Calculated properties

[HSE06+rVV10 on r2SCAN+rVV10 geometries] single Ca atom on Se-deficient freestanding monolayer 1T-PtSe2, with a closest pair of Se atoms removed from the top and bottom surfaces (remark: the same calculation in r2SCAN+rVV10 missed its lab check): adsorption energy at the most stable site, relative to the isolated atom (positive = bound) = 4.87 eV, E_TS − E_free atom for penetration through the sheet = -3.63 eV, most favourable site energy, adatom on the perfect sheet taken as zero = -2.18 eV, saddle-point energy for permeation through the sheet, relative to an adatom on the pristine sheet = -0.94 eV
[HSE06 hybrid DFT] Al-site Zn near the a-Al2O3/a-InGaZnO4 interface, 0.0 Å into the amorphous InGaZnO4 from interface 1, at a site bonded to 5 O (remark: one site in one model; this method missed its lab check): isotropic 17O hyperfine parameter at the most spin-polarized atom in charge state 0 = -37.0 MHz
[r2SCAN+rVV10] α-cristobalite SiO2(101) surface with 4.9 single silanol groups per nm², band of the torsion of OH bonded to Hf (mixed with the bend of OH bonded to Hf and Si; one mode per cell) at the reacting site after the step O-HfCl2(OH)* + H2O → O-HfCl(OH)2* + HCl (earlier: HfCl4 binds at O-H and loses Cl as HCl, then H2O replaces the grafted group's Cl with OH, releasing HCl), 1.6 nm² cell (remark: the product may have lower forms; less sure, as it couples to atoms that were held): relative weight of the specified vibration in the band = 46 %
[HSE06 hybrid DFT] cubic magnesium oxide MgO [Fm-3m], scandium atom occupying a magnesium lattice site neighboring a magnesium vacancy defect (Sc_Mg–v_Mg), charge 0, spin 1/2, about Cs symmetry, nucleus: O with 5 Mg at 2.14 to 2.22 Å, with the most spin (remark: HSE06, which gave the structure, may spread the hole too far): isotropic hyperfine parameter a for ¹⁷O = -46.9 MHz, axial component of the ¹⁷O hyperfine tensor, (A∥ − A_iso)/2 = -115 MHz, eQV_zz/h at the ¹⁷O nucleus = -14.5 MHz, electric field gradient asymmetry parameter = 0.00, spin-up minus spin-down electron count in the atom's Voronoi cell = 0.778 electrons, PAW-sphere s spin population of the atom = 0.012 electrons
[r2SCAN meta-GGA] monoclinic ZrO2 [P21/c], interstitial germanium diffusion, path: the lowest for long-range travel within one plane, charge 0 (remark: a rival form or path lies close; not checked against measurements): lowest principal component of the activation elastic dipole tensor, transition state minus the orientation average of the ground state (positive if the crystal expands) = -1.8 eV, intermediate principal value of the saddle-point elastic dipole tensor relative to the orientation-averaged ground state (positive = expansive) = 5.0 eV, largest principal value of the saddle-point elastic dipole tensor relative to the orientationally averaged ground-state dipole tensor (positive for lattice expansion) = 27.5 eV
[r2SCAN meta-GGA] α-Al2O3, germanium atom occupying an aluminum lattice site neighboring an oxygen vacancy defect (Ge_Al–v_O), net spin 1 μB at charge 0 and 0 μB at charge -1 (remark: this method missed its lab check): transition level ε(-1/0) measured from the VBM = 5.27 eV, transition level ε(-1/0) measured down from the CBM = 1.88 eV
[r2SCAN+rVV10//rev-vdW-DF2] surface reaction Mo(CO)* ⟶ Mo* + CO* over beta-Mo2N (001) with Mo/N termination (remark: the same calculation in rev-vdW-DF2 missed its lab check; an earlier saddle may be higher): activation energy from the adsorbed reactant = 0.42 eV
[LAK on r2SCAN geometries] amorphous In-Ga-Zn-O (In:Ga:Zn = 1:3:2), O atom (bonded to 1 In and 2 Ga; 3.78 Å from the defect) at an O vacancy (charge +2; the missing O was bonded to 1 In, 2 Ga and 1 Zn; nearest metals In at 2.1 Å, Zn at 2.3 Å, Ga at 2.4 Å, Ga at 2.4 Å and In at 2.8 Å) (remark: such values missed their lab check; a learned potential made the glass): ¹⁷O NMR quadrupolar coupling parameter C_Q = 3.20 MHz
[RPBE//r2SCAN+rVV10] Si(100)-(2×1), with one H on each dimer atom, reaction Si-H* + Sb(OEt)3 → Si-Sb(OEt)2* + EtOH (ligand exchange on a hydrogen-ended surface), 1.18 nm² cell (remark: not checked against measurements; includes a rearrangement after desorption): product desorption energy = -1.10 eV
[PBEsol on HSE06 geometries] bixbyite In2O3 [Ia-3], Mg on In's site next to N on O's site, charge +1, spin 1/2, on the In site with 6 O at a mean 2.19 Å, about C1 symmetry, nucleus: In with 5 O at 2.12 to 2.24 Å and 1 N at 2.29 Å, 2.29 Å from the atom with the most spin: spin-up minus spin-down electron count in the atom's Voronoi cell = -0.001 electrons
[RPBE//rev-vdW-DF2] the reaction Rh(acac)(cod)* → Rh(cyclo[CH2CH2CHCHCH2CHCHCH])(acac)* + H* on Rh(111) precovered with 4.5 C2H5 per nm², 1.57 nm² cell, acac: acetylacetonate, cod: 1,5-cyclooctadiene (remark: any barrier to entering the layer is left out): energy of the activated complex relative to the reactant in the gas phase = 2.77 eV
[HSE06 hybrid DFT] MgZn7Se8 [F-43m], In on Zn's site, an ordered alloy, on the 4b site with 4 Se neighbours at a mean 2.47 Å: minimum In–Se interatomic distance in charge state +1 = 2.60 Å, displacement of In from the lattice site in charge state +1 = 0.01 Å
[PBEsol (partly with r2SCAN force constants) + T-matrix and Boltzmann transport] 4H-SiC [P63mc], interstitial N, 4H polytype, charge -1, no free-carrier scattering, 1e20 defects/cm³, averaged over directions (remark: the same calculation in r2SCAN missed its lab check on dopants that give free carriers; the defect's scattering is probably a little low; from a small supercell, whose images affect the defect strongly): k_L (T = 300 K, boundary scattering length 20 nm) = 24.8 W m⁻¹ K⁻¹, k_L (T = 300 K, boundary scattering length 100 nm) = 52.5 W m⁻¹ K⁻¹, k_L (T = 300 K, boundary scattering length 1000 nm) = 86.4 W m⁻¹ K⁻¹
[HSE06 hybrid DFT] C1 N4 Si2 [Aea2], Er substitutional on C (remark: this charge state isn't settled): minimum Er–N interatomic distance in charge state -3 = 2.06 Å, displacement of Er from the lattice site in charge state -3 = 1.80 Å, minimum Er–N interatomic distance in charge state -4 = 2.06 Å, displacement of Er from the lattice site in charge state -4 = 1.86 Å
[PBEsol on r2SCAN geometries] hexagonal vanadium nitride VN [P-6m2], Ag dissolved, rich limits set by the pure elements or spontaneous vacancies, ignoring other compounds (remark: not checked against measurements; this route is in doubt): equilibrium interstitial diffusion activation energy Q in the V-rich limit, measured from its lowest-energy site = 9.78 eV, equilibrium interstitial diffusion activation energy Q in the N-rich limit, measured from its lowest-energy site = 12.54 eV
[DD-RSH-CAM] HfZrO4 [P-1], Sc on Hf's site, an ordered alloy (remark: this charge state isn't settled): minimum Sc–O interatomic distance in charge state +3 = 2.04 Å, displacement of Sc from the lattice site in charge state +3 = 0.32 Å, minimum Sc–O interatomic distance in charge state +2 = 2.02 Å, displacement of Sc from the lattice site in charge state +2 = 0.35 Å
[LAK on r2SCAN geometries] amorphous In-Ga oxide (In:Ga = 1:2), O atom (neighbours Ga at 1.88 Å (which has 3 O), Ga at 1.96 Å (5 O), Ga at 2.13 Å (6 O), In at 2.30 Å (6 O); 3.51 Å from the defect) at an O vacancy holding one H (charge 0; as H on metal; the missing O was bonded to 1 In and 2 Ga; nearest metals Ga at 1.8 Å, Ga at 1.9 Å, In at 2.5 Å, In at 3.3 Å and Ga at 3.4 Å) (remark: a learned potential made the glass; this form is never the stable one in HSE06): integrated s spin density within the atom's PAW sphere = 0.006 electrons, α minus β p-electron population in the atom's PAW sphere = 0.050 electrons
[HSE06-D3(BJ)//r2SCAN+rVV10] bare Cu2O(111), reaction AlMe3 → AlMe2* + Me* (dissociative adsorption), 1.24 nm² cell (remark: not checked against measurements; includes a rearrangement of the surface; the reference surface relaxed to a lower form): E_ads before reaction (negative = bound) = -2.68 eV
[r2SCAN+rVV10] Mo(110) (clean), band of the symmetric Mo-C stretch of CH2 bonded to C and three Mo (mixed with the skeletal bend at CH2 bonded to C and three Mo; skeletal bend at Mo bonded to C and 10 Mo; one mode per cell) at the reacting site after the step ZnEt2 → ZnEt* + Et*, 1.1 nm² cell (remark: the product may have lower forms): average length of the stretching bonds = 2.287 Å, bond-projected interatomic force constant in Cartesian coordinates = 4.8 eV/Å², relative weight of the specified vibration in the band = 62 %
[r2SCAN meta-GGA] amorphous MgSiO3 with one added Mo atom, charge +3, mean over cells' lowest sites (remark: a learned potential made the glass): atoms-in-molecules (AIM) charge on Mo = 1.92 e, total spin moment of the cell = 3 μB
[r2SCAN ΔSCF on r2SCAN+rVV10 geometries] OH-terminated amorphous InGaZnO4 (6.9 OH nm⁻²), surface O atom (bonded to H and In, and to Al of the adsorbate; level with the adsorbate-free surface's top heavy atom) beside the adsorbed product of the step O-H* + O-AlEt2* → (O)2AlEt* + C2H6 (earlier: AlEt3 monomer binds at O-H and loses Et as C2H6), coverage 0.86 per nm² (remark: its lab check passed, but had no case like this; one small patch, and a learned potential made the glass; the surface is metastable, as it has a lower form; the product may have lower forms): O 1s binding energy (referenced to the vacuum level of the adsorbate-free surface, calibrated to one measured line) = 536.75 eV, O 1s chemical shift referenced to the substrate's own O 1s line = 2.20 eV, initial-state contribution to the O 1s core-level shift relative to the substrate peak = 0.63 eV, O 1s final-state shift vs. the substrate line = 1.57 eV
[r2SCAN+rVV10] otherwise clean AlN(10-10), reaction Al(CH3)3(g) + NH2* → NH(Al(CH3)2)* + CH4(g) (exchange with a surface group; the two bonds swap partners) at a surface Al atom, a neighbouring N bears H, 1.23 nm² cell: Bader charge of reacting N (TS) = -1.83 e, Bader charge of reacting H (TS) = 0.33 e, Bader charge of reacting Al (TS) = 2.43 e, Bader charge of reacting C (TS) = -0.54 e
[r2SCAN on r2SCAN+rVV10 geometries] a-SrTiO3, reaction Sr-O + H2 → Sr-H + H-O of one molecule with one Sr-O bond, lowest found in a search over such bonds (remark: the same calculation in r2SCAN+rVV10 missed its lab check on reaction energies; a learned potential made the glass; the search is unsure in glasses with a metal; reducing the cations instead may be far more favourable; the attacked bond doesn't fully break): overall reaction energy from the free gas molecule and guest-free glass to the product (negative if downhill) = 0.21 eV
[HSE06 on r2SCAN+rVV10 geometries] h-BN-like AlN with 8.33% Y substitution on the cation sublattice, layers constrained to be planar, clamped to the wurtzite phase's (0001) plane at +2% biaxial strain, one quasi-random Al44Y4N48 cell (remark: not checked against measurements): valence band maximum relative to that of the wurtzite film, aligned at the anions = 1.21 eV, energy of the lowest unoccupied state measured from the wurtzite film's, with the anions as the common reference = 0.27 eV